{"formula": "cleavage of the FeCl–Cl bond in gas-phase FeCl2", "xc": "PBE0-D3(BJ)//ωB97X-D3(BJ)", "remark": "not checked against measurements; a ground state's spin is unsure", "dissociation energy at 0 K [eV]": 4.64}
{"formula": "the gas-phase dissociation SnH3Me → SnH3 + CH3", "xc": "r²SCAN-D4//ωB97X-D3(BJ)", "remark": "not checked against measurements", "dissociation energy at 0 K [eV]": 2.66}
{"formula": "cleavage of the SO2–Cl bond in gas-phase SO2Cl", "xc": "B2GP-PLYP-D3(BJ)//ωB97X-D3(BJ)", "remark": "not checked against measurements", "dissociation energy at 0 K [eV]": 0.38}
{"formula": "gas-phase NbF5(CO) fragmentation yielding NbF5 and CO", "xc": "ωB97M-V//ωB97X-D3(BJ)", "remark": "not checked against measurements", "dissociation energy at 0 K [eV]": 0.31}
{"formula": "gas-phase dissociation Li(dmae) → Li + dmae", "case": "dmae: 2-dimethylaminoethoxo", "xc": "B2GP-PLYP-D3(BJ)//ωB97X-D3(BJ)", "remark": "not checked against measurements", "dissociation energy at 0 K [eV]": 4.33}
{"formula": "the gas-phase dissociation ZnEtBr → ZnEt + Br", "xc": "CCSD(T)//ωB97X-D3(BJ)", "remark": "not checked against measurements", "dissociation energy at 0 K [eV]": 4.13}
{"formula": "the gas-phase dissociation AlMe2(O2CH) → AlMe2 + O2CH", "xc": "PBE0-D3(BJ)//ωB97X-D3(BJ)", "remark": "not checked against measurements", "dissociation energy at 0 K [eV]": 5.75}
{"formula": "the gas-phase dissociation TeH(OEt) → Te(OEt) + H", "xc": "B2GP-PLYP-D3(BJ)//ωB97X-D3(BJ)", "remark": "not checked against measurements", "dissociation energy at 0 K [eV]": 2.53}
{"formula": "cleavage of the WBr2–O bond in gas-phase WOBr2", "xc": "r²SCAN-D4//ωB97X-D3(BJ)", "remark": "not checked against measurements; a ground state's spin is unsure", "dissociation energy at 0 K [eV]": 7.83}
{"formula": "gas-phase dissociation SbEt2 → SbEt + C2H5", "xc": "CCSD(T)//ωB97X-D3(BJ)", "remark": "not checked against measurements", "dissociation energy at 0 K [eV]": 2.08}
{"formula": "cleavage of the Ge(CF3)–H bond in gas-phase GeH(CF3)", "xc": "ωB97M-V//ωB97X-D3(BJ)", "remark": "not checked against measurements", "dissociation energy at 0 K [eV]": 2.91}
{"formula": "gas-phase dissociation tBuF → CH3CF(CH2)CH3 + H", "case": "parent molecule: tert-butyl fluoride", "xc": "B2GP-PLYP-D3(BJ)//ωB97X-D3(BJ)", "remark": "not checked against measurements", "dissociation energy at 0 K [eV]": 4.30}
{"formula": "gas-phase Fe(CO)2 fragmentation yielding Fe(CO) and CO", "xc": "ωB97M-V//ωB97X-D3(BJ)", "remark": "not checked against measurements; a ground state's spin is unsure", "dissociation energy at 0 K [eV]": 1.45}
{"formula": "gas-phase dissociation Ga(vinyl)3 → Ga(vinyl)2 + C2H3", "xc": "B2GP-PLYP-D3(BJ)//ωB97X-D3(BJ)", "remark": "not checked against measurements", "dissociation energy at 0 K [eV]": 3.66}
{"formula": "gas-phase dissociation HfMeF2 → HfF2 + CH3", "xc": "ωB97M-V//ωB97X-D3(BJ)", "remark": "not checked against measurements; the spin-orbit correction may lower a closed shell slightly too much", "dissociation energy at 0 K [eV]": 2.95}
{"formula": "cleavage of the GeI2–Cl bond in gas-phase GeClI2", "xc": "CCSD(T)//ωB97X-D3(BJ)", "remark": "not checked against measurements", "dissociation energy at 0 K [eV]": 2.16}
{"formula": "gas-phase dissociation PMe2(NHtBu) → PMe2 + NHtBu", "xc": "B2GP-PLYP-D3(BJ)//ωB97X-D3(BJ)", "remark": "not checked against measurements", "dissociation energy at 0 K [eV]": 3.19}
{"formula": "cleavage of the TaOI–O bond in gas-phase TaO2I", "xc": "ωB97M-V//ωB97X-D3(BJ)", "remark": "not checked against measurements; a ground state's spin is unsure", "dissociation energy at 0 K [eV]": 6.94}
{"formula": "cleavage of the SiHBrI–I bond in gas-phase SiHBrI2", "xc": "B2GP-PLYP-D3(BJ)//ωB97X-D3(BJ)", "remark": "not checked against measurements", "dissociation energy at 0 K [eV]": 2.99}
{"formula": "gas-phase dissociation ZrCl4(py) → ZrCl4 + pyridine", "case": "py: pyridine", "xc": "ωB97M-V//ωB97X-D3(BJ)", "remark": "not checked against measurements", "dissociation energy at 0 K [eV]": 0.99}
{"formula": "the gas-phase dissociation Ir(CO)(PH3) → Ir(CO) + PH3", "xc": "CCSD(T)//ωB97X-D3(BJ)", "remark": "not checked against measurements", "dissociation energy at 0 K [eV]": 1.77}
{"formula": "gas-phase ZnF(NH2) fragmentation yielding ZnF and NH2", "xc": "B2GP-PLYP-D3(BJ)//ωB97X-D3(BJ)", "remark": "not checked against measurements", "dissociation energy at 0 K [eV]": 3.47}
{"formula": "cleavage of the CHI–H bond in gas-phase CH2I", "xc": "PBE0-D3(BJ)//ωB97X-D3(BJ)", "remark": "not checked against measurements; a ground state's spin is unsure", "dissociation energy at 0 K [eV]": 4.55}
{"formula": "gas-phase ZnCl2(PH3) fragmentation yielding ZnCl2 and PH3", "xc": "CCSD(T)//ωB97X-D3(BJ)", "remark": "not checked against measurements", "dissociation energy at 0 K [eV]": 0.39}